## Ta2AlLaO8 in P2
PBEsol results
remark: doubtful
mean electron mass: 3.09 electron masses

## HfScP2 in I41/amd, Mo on the Hf site, 1 of 8 replaced
PBEsol results
substitution energy: 2.69 eV

## VSb3Rh12 in Im-3m
OFR2 results
calculated band gap: 0.00 eV

## SiO2 in Ibam, Sn substituting for Si (site 2 of 2), 1 in 12
HSE06 results
calculated widest gap near the Fermi level: 6.190 eV
calculated gap between filled and empty levels: 6.190 eV
measured: undoped SiO2 (quartz, P3121): band gap = 9.0 eV (approximate)